Computed values

Calculations on BaY2MgO5 (space group Pnma) with r2SCAN+rVV10 yield a shear modulus of 77 GPa and a Young's modulus of 194 GPa. With r2SCAN meta-GGA, we obtain for Ga3Lu5 (space group P63/mcm) a magnetic moment of 0.0 μB per atom. Calculations on the (11-22) surface of Ta5Si3B (space group P63/mcm) with r2SCAN meta-GGA yield a work function of 4.4 eV. With r2SCAN meta-GGA, we obtain for Ga3Tm4Si (space group Pmm2) a shear modulus of 57 GPa and a Young's modulus of 140 GPa.